GeSc₂Se₂Te₂ (P1, #1) by PET-OMAD-S (machine-learned potential) -> incompressibility 48 GPa
AuCuSn2 (P-6m2) by MACE-MPA-0 (machine-learned potential) -> incompressibility 70 GPa
La-Bi compound LaBi₃ (Pm3̄m, #221) by GGA-PBEsol -> incompressibility 59 GPa
Heusler Co₂MnSi by GGA-PBEsol -> incompressibility 245 GPa
ordered Si₀.₅Ge₀.₅ (Pmc2₁, #26) by DFT-LDA -> incompressibility 86 GPa
yttrium scandium indium nitride Y₃Sc₂InN₆ (P2/m, #10) by PET-OMat-S+D3(BJ) (machine-learned potential) -> incompressibility 172 GPa
iridium nickel silicide IrNi₃Si₄ (Pm, #6) by MACE-MPA-0 (machine-learned potential) -> incompressibility 169 GPa
AgNaS (Cmcm) by PET-OMAD-S (machine-learned potential) -> incompressibility 26 GPa
Ge₃S₂Se (P3̄m1, #164) by PET-OMAD-S (machine-learned potential) -> incompressibility 69 GPa
La2Cu2Ag (P4/mbm) by MACE-MPA-0 (machine-learned potential) -> incompressibility 54 GPa
orthorhombic tridymite (silica) (C222₁, #20) by GGA-PBEsol -> incompressibility 18 GPa; vs experiment: SiO2 (amorphous, fused silica): bulk modulus = 36.6 GPa
magnesium cobalt oxide MgCoO₂ (P3m1, #156) by PET-OMat-S (machine-learned potential) (remark: not the ground state) -> incompressibility 120 GPa